Computed values

amorphous Ga2O3, H atom (neighbours Ga at 1.60 Å (which has 4 O), Ga at 2.13 Å (4 O); nearest O at 2.39 and 2.53 Å) at an O vacancy holding one H (charge -1; as H on metal; the missing O was bonded to 3 Ga; nearest metals Ga at 1.7 Å, Ga at 1.8 Å, Ga at 2.5 Å, Ga at 3.0 Å and Ga at 3.7 Å); LAK on r²SCAN geometries (remark: such values missed their lab check, which had only other elements; a learned potential made the glass; metals trap two of the electrons, and in HSE06 such forms are almost never as stable as charge +1); C_Q (e²qQ/h) of ²H 0.066 MHz; asymmetry parameter of the nuclear quadrupole interaction 0.25
diamond cubic Si (Fd-3m), S on Si's site next to a vacancy of Si, charge +1, spin 1/2, about Cs symmetry, nucleus: S with 3 Si at 2.31 to 2.32 Å, part of the defect, 4.03 Å from the atom with the most spin; HSE06 hybrid DFT (remark: rough, as it's sensitive to the k-mesh; the isotropic part lacks core polarization); ³³S Fermi contact hyperfine coupling 1.77 MHz; anisotropic ³³S hyperfine parameter b (A∥ = a + 2b) 0.30 MHz
H-MoSTe/WSe$_{2}$ van der Waals bilayer (AbA BaB, upper layer ordered S-Mo-Te from the interface), bottom-up stacking notation, uppercase anions, strained into a commensurate 1×1 cell; optB86b-vdW (remark: not checked against measurements); electrostatic potential of the top vacuum region relative to the bottom one 1347.8 mV; interlayer shear mode (SM) frequency for rigid layers 15.5 1/cm; interlayer breathing frequency ω$_{LB}$ in the rigid-layer model 29.1 1/cm
TiO$_{2}$ in the rutile structure with Ti partially replaced by Sc and V (1 and 1, respectively, in 8 formula units), minimum-energy configuration among those examined, no residual stress, sp. gr. P1, rutile parent-cell axes (a ≤ b); DFT-LDA (remark: not checked against measurements); unit-cell dimension a 4.579 Å; lattice parameter b 4.583 Å; unit cell parameter c 2.935 Å; volume per f.u. 30.79 Å³; max. cell-angle deviation from 90° 0.6 degrees
hydroxylated α-cristobalite SiO$_{2}$(101) (single silanols, 4.9 OH/nm²), band of the O-H stretch of weakly hydrogen-bonded OH bonded to Si (2 modes per cell) at the reacting site before the step O-H* + SiPh(OMe)3 → O-SiPh(OMe)2* + MeOH, cell area 1.6 nm²; rev-vdW-DF2; d$_{avg}$ of the bonds involved in the stretching mode 0.981 Å
bare W(110), reaction SiH(NMe2)3 → SiH(NMe2)2* + NMe2* (SiH(NMe2)3 = tris(dimethylamino)silane) at a full inhibitor layer of butanethiol (bound by BuSH → C4H9* + S* + ½ H2; 2.7 per nm²), 1.48 nm² cell, gas at 10 Pa; transition-state theory on optB88-vdW//r²SCAN+rVV10 (remark: not checked against measurements; an unconfirmed saddle; the inhibitors move aside, over an unknown barrier; the product can fall back, so it assumes a further step that takes 1 s; with estimated vibrations); log10(r$_{net}$ / s⁻¹) per site at 150 °C, competing reactions neglected -21.3; log10(r$_{net}$ / s⁻¹) per site at 250 °C, competing reactions neglected -20.5; log10(r$_{net}$ / s⁻¹) per site at 350 °C, competing reactions neglected -20.0
a-InGaZnO$_{4}$ model prepared by cooling at 270 K/ps, O atom (bonded to 2 In and 2 Zn; 3.51 Å from the defect) at an O vacancy holding one H (charge -1; as H on metal; the missing O was bonded to 1 In, 1 Ga and 1 Zn; nearest metals Zn at 1.6 Å, In at 2.0 Å, Ga at 2.5 Å, Zn at 3.1 Å and Zn at 3.5 Å); r2SCAN meta-GGA (remark: such values missed their lab check; a learned potential made the glass; it may ionize in a larger cell; metals trap two of the electrons, and in HSE06 such forms are almost never as stable as charge +1; includes a lasting rearrangement of the glass); C_Q(¹⁷O) 2.93 MHz; asymmetry parameter of the nuclear quadrupole interaction 0.58
pair of neutral Kr and Lu atoms in vacuum, zero of energy at infinitely separated atoms, lowest electronic state obtained; scalar-relativistic CCSD(T) (remark: not checked against measurements); interaction potential at an internuclear distance of 1.2 Å 95.39 eV; interaction potential at an internuclear distance of 1.3 Å 65.23 eV; interaction potential at an internuclear distance of 1.4 Å 45.03 eV; interaction potential at an internuclear distance of 1.5 Å 31.43 eV; interaction potential at an internuclear distance of 1.6 Å 22.08 eV; interaction potential at an internuclear distance of 1.8 Å 10.97 eV
pair of neutral Zn and Se atoms in vacuum, putative electronic ground state; scalar-relativistic r²SCAN; HOMO energy at 1.2 Å -7.20 eV; HOMO energy at 1.3 Å -6.92 eV; HOMO energy at 1.4 Å -6.68 eV; HOMO energy at 1.5 Å -6.48 eV; HOMO energy at 1.6 Å -6.30 eV; HOMO energy at 1.8 Å -5.99 eV
gaseous Mo(CO)3(PF3), name: tricarbonyl(trifluorophosphine)molybdenum; ωB97M-V//ωB97X-D3(BJ) (remark: not checked against measurements; far from the other functionals); adiabatic ionization energy (AIE) 7.81 eV
gas-phase bond fission of NbCl$_{5}$(AsH$_{3}$) yielding NbCl$_{4}$(AsH$_{3}$) + Cl; PBE0-D3(BJ)//ωB97X-D3(BJ) (remark: not checked against measurements); bond dissociation energy at 0 K 2.92 eV
W$_{5}$Si$_{3}$ (I4/mcm), single Si self-diffusion hop by the vacancy mechanism, 2.47 Å hop between equivalent Si 4a sites, jump vector (0, 0, -0.5) in fractional coordinates; r²SCAN + a wind-force scattering model (remark: this method missed its lab check; its sign is often wrong in transition metals); electromigration wind-force coefficient K, Z*$_{wind}$ × ρ, with j parallel to the jump vector (negative = force in the direction of electron flow) 27 μΩ·cm
hexafluorobutadiene adsorbed on hydroxylated wurtzite ZnO(10-10), with 3.0 terminal OH, 3.0 bridging OH and 3.0 H2O per nm², associative (non-dissociative) adsorption at 0.75 nm⁻²; HSE06-D3//r²SCAN+rVV10 (remark: not checked against measurements; at best metastable, as a reacted form is lower in r2SCAN+rVV10); adsorption energy E$_{ads}$ (negative = exothermic) -0.43 eV
As-site-doped GaAs (F-43m) with 8.1×10²⁰ Te atoms per cm³ (3.7% of that sublattice), neutral dopants in a periodic supercell, undoped r2SCAN lattice parameters, without SOC; r2SCAN meta-GGA (remark: the same calculation in HSE06 missed its lab check); ΔE$_{BM}$ (pristine host, rigid-band model, equal electron density) 0.826 eV; optical effective mass of the undoped host in the rigid-band approximation at the same electron concentration 0.204 m_e; unscreened plasma energy of the undoped host in the rigid-band approximation at the same electron concentration 2.34 eV
dissociation of adsorbed BH$_{3}$ into adsorbed BH$_{2}$ and H on Cl-precovered Rh(111) (4.0 Cl atoms per nm²), surface cell area 1.01 nm²; rev-vdW-DF2 (remark: this method missed its lab check on clean surfaces' barriers; any barrier to entering the layer is left out); apparent activation barrier, referenced to the gas-phase reactant -2.25 eV
LaRu2Ge2 (I4/mmm), r2SCAN structure; PBEsol + Boltzmann transport with a constant mean free path (remark: not checked against measurements); orbital contribution to the transverse MR ratio (3-axis avg., B·λ = 100 T·nm) 0.54 %; orbital contribution to the transverse MR ratio (3-axis avg., B·λ = 1000 T·nm) 20 %; orbital Δρ/ρ (B ∥ I, three-axis average, Bℓ = 100 T nm) 0.18 %; orbital Δρ/ρ (B ∥ I, three-axis average, Bℓ = 1000 T nm) 3.3 %
the gas-phase dissociative electron attachment e⁻ + GeH2(PMe3) → GeH(PMe3)⁻ + H; PBE0-D3(BJ)//ωB97X-D3(BJ) (remark: not checked against measurements); thermodynamic energy threshold E$_{thr}$ at 0 K 2.52 eV
bilayer of a-HfO$_{2}$ on top of a-InGaZn$_{4}$O$_{7}$, Hf atom (bonded to 5 O at 1.93 to 2.25 Å; 2.4 Å from the defect's centre; 0.5 Å into the amorphous HfO2 from the interface) at an O vacancy with added 2 H (charge +4; 1.2 Å into the amorphous InGaZn4O7 from the interface) in a stack; HSE06 hybrid DFT (remark: one small model of the interface; includes a wider rearrangement of the stack; the passivant doesn't stay bonded at the defect); ground-state intrinsic atomic orbital charge q$_{IAO}$ of Hf 1.53 e
amorphous form of In$_{2}$O$_{3}$, O atom (bonded to 4 In; 3.63 Å from the defect) at an O vacancy (charge +2; the missing O was bonded to 4 In; nearest metals In at 2.1 Å, In at 2.2 Å, In at 2.3 Å, In at 2.7 Å and In at 3.5 Å); HSE06 on r²SCAN geometries (remark: such values missed their lab check; a learned potential made the glass; the structure isn't a minimum in HSE06; includes a lasting rearrangement of the glass); C_Q(¹⁷O) 3.12 MHz
CH$_{3}$N/Ni(111); rev-vdW-DF2; shortest adsorbate-to-substrate N–Ni bond distance 1.83 Å; r(C–H) within the adsorbate 1.10 Å; r(C–N) within the adsorbate 1.46 Å
the reaction Nb(CH3O)5(g) + 2/3 Si3H8(g) → NbSi2(s) + 5 CO(g) + 61/6 H2(g); ωB97M-V with measured sublimation enthalpies and rev-vdW-DF2's formation energy of the solid (remark: this method missed its lab check); ΔH$_{rxn}$(298 K) 5.49 eV
bare Mo(110) surface, reaction [C5H7O2]* + MoO2Cl2 → Cl* + [C5H7O2]MoO2Cl* at a full inhibitor layer of acetylacetone (enol) (bound by Hacac → C5H7O2* + ½ H2; 3.3 per nm²), 1.54 nm² supercell; optB88-vdW//r²SCAN+rVV10 (remark: not checked against measurements; an unconfirmed saddle; the adsorbed precursor is ionized, so this holds only at about one per cell); activation barrier from the adsorbed state 1.53 eV
180° ferroelectric domain wall lying in the (11$\bar{2}$0) plane of wurtzite Al$_{0.667}$Ga$_{0.333}$N, {11-20} inversion domain boundary, 240 sites, one random draw of the alloy disorder; r²SCAN on r²SCAN+rVV10 geometries (remark: not checked against measurements); domain wall formation energy (DWE) 318 mJ/m²; mean DW migration barrier, planar wall, per step 319 mJ/m²
dissociation of [WO$_{2}$(HPO$_{4}$)(OH)(H$_{2}$O)$_{2}$]⁻ into [WO$_{2}$(HPO$_{4}$)(OH)$_{2}$(H$_{2}$O)]²⁻ and H⁺ in water, ligand, in any protonation state: phosphate; ωB97M-V/C-PCM//B3LYP-D4 with no outer waters and a literature proton hydration energy (remark: the same calculation in ωB97M-V/SMD missed its lab check); pK_a at 25 °C 3.3
bare Co(0001), surface Co atom (bonded to 9 Co, and to In of the adsorbate; level with the adsorbate-free surface's top heavy atom; one of 3 alike) beside reacted InMe3 (split into CH3In (on Co) and 2 × CH3 (on Co)), coverage 1.19 per nm²; PBEsol ΔSCF on r²SCAN+rVV10 geometries (remark: its lab check passed, but had no case like this; other products may be lower; about the mean of a spin-split line); XPS chemical shift of Co 2p3/2 from the substrate component -0.20 eV
amorphous In-Ga-Zn oxide (In:Ga:Zn = 5:1:6), O atom (neighbours In at 2.09 Å (which has 6 O), In at 2.14 Å (4 O), In at 2.19 Å (6 O), In at 2.38 Å (6 O); 3.1 Å from the defect) at an O vacancy (charge +1; the missing O was bonded to 4 In; nearest metals In at 1.7 Å, In at 2.2 Å, In at 2.3 Å, In at 2.4 Å and Zn at 3.7 Å); LAK on r²SCAN geometries (remark: not checked against measurements; a learned potential made the glass; it may ionize in a larger cell; this form is never the stable one in HSE06); isotropic ¹⁷O hyperfine constant a$_{iso}$ -50.5 MHz; ¹⁷O hyperfine tensor eigenvalue closest to zero -43.4 MHz; ¹⁷O HFC tensor principal value of intermediate magnitude -43.9 MHz; ¹⁷O hyperfine tensor eigenvalue of greatest magnitude -64.2 MHz
bare Ru(0001) surface, RuO4 adsorbed on a full inhibitor layer of trimethylamine (bound by NMe3 → C3H8N* + ½ H2; 3.2 per nm²), less one molecule per cell,, 1.57 nm² supercell; transition-state theory on optB88-vdW//r²SCAN+rVV10 (remark: not checked against measurements; with estimated vibrations); Arrhenius activation energy for molecular desorption (250 °C) 4.27 eV; log10[k$_{des}$,mol (s⁻¹)] at 150 °C -33.2; log10[k$_{des}$,mol (s⁻¹)] at 250 °C -23.4; log10[k$_{des}$,mol (s⁻¹)] at 350 °C -16.8
180° ferroelectric domain wall lying in the (11$\bar{2}$0) plane of wurtzite Al$_{0.875}$Sc$_{0.125}$N, {11-20} inversion domain boundary, 240 sites, one random draw of the alloy disorder; PBEsol on r²SCAN+rVV10 geometries (remark: not checked against measurements); domain wall formation energy (DWE) 254 mJ/m²; mean DW migration barrier, planar wall, per step 243 mJ/m²
gaseous BN⁺, quartet, cation of: boron mononitride; ωB97M-V//ωB97X-D3(BJ) (remark: the doublet is spin-contaminated, so the true gap may differ much); E$_{el}$(doublet) − E$_{el}$(quartet) 0.40 eV
initially bare Cu(111), after adsorbing 1.5 S per nm², 0.66 nm² cell; r²SCAN+rVV10; N$_{broken}$ (back bonds, per cell) 0.0
the aqueous cleavage of the Si-C bond of SiF3-CH3 (a cluster model of a low-k organosilicate) by acid hydrolysis with H3O⁺, 1 further explicit water, etchant at 1 mol/L, associative path; PBE0-D3(BJ)/SMD//B3LYP-D4 (remark: this method missed its lab check; with so few waters the separated reactants lie too high, so the etchant seems too reactive); ΔG of the reactant complex vs. separated reactants (25 °C) 33.7 kJ/mol; ΔG(separated reactants → intermediate adduct) at 25 °C 84.8 kJ/mol; Gibbs energy of the second transition state relative to the separated reactants (Si-O forms, Si-C breaks and H transfer, 25 °C) 201.3 kJ/mol
Cd$_{2}$PtBa (Cmcm), at the r2SCAN equilibrium geometry, lattice constants ordered a < c < b; LAK + Boltzmann transport with a constant mean free path (remark: not checked against measurements); orbital contribution to the transverse MR ratio (3-axis avg., B·λ = 100 T·nm) 3.1 %; orbital contribution to the transverse MR ratio (3-axis avg., B·λ = 1000 T·nm) 72 %; orbital Δρ/ρ (B ∥ I, three-axis average, Bℓ = 100 T nm) 1.6 %; orbital Δρ/ρ (B ∥ I, three-axis average, Bℓ = 1000 T nm) 24 %